| formula | system | functional | remark | result |
|---|---|---|---|---|
| Si_Hf defect near the interface between amorphous HfO2 and the amorphous SiO2 beneath it | 0.3 Å from interface 2 in a-HfO2, coordinated by 7 O | HSE06 | one site in one model; the glass itself may hold the carrier; not converged with the cell's size; this method missed its lab check | transition level above valence band of amorphous HfO2 (0/-2) 4.96 eV; transition level below conduction band of amorphous HfO2 (0/-2) 0.59 eV; transition level above valence band of amorphous SiO2 (0/-2) 5.43 eV; transition level below conduction band of amorphous SiO2 (0/-2) 2.04 eV |
| oxygen interstitial close to the amorphous HfO2/amorphous Al2O3 interface | within amorphous Al2O3, 1.5 Å off interface 1, attached to 2 O in charge state q = +2, to 2 Al and 1 Hf in charge state q = -2 | HISS | one site in one model; a metastable level in HSE06; the glass itself may hold the carrier; the same calculation in HSE06 missed its lab check | transition level above valence band of amorphous HfO2 (+2/+1) 0.52 eV; transition level above valence band of amorphous HfO2 (+1/0) 0.51 eV |